At the ωB97X-D3(BJ) level, the gas-phase ligand exchange Rh(acac)(cod) + AlI3 → Rh(cod)I + Al(acac)I2 (acac: acetylacetonate, cod: 1,5-cyclooctadiene) shows a r_Rh–I (new bond in product 1) of 2.56 Å, a first-product Mayer bond order for the newly created Rh–I bond of 0.90, a Hirshfeld charge of Rh in the first product of 0.31 e, a r(Al–O) for the bond formed in the second product of 1.80 Å, a MBO(Al–O) for the new bond in the second product of 1.59 and a Hirshfeld (stockholder) charge on the second product's Al atom of 0.38 e.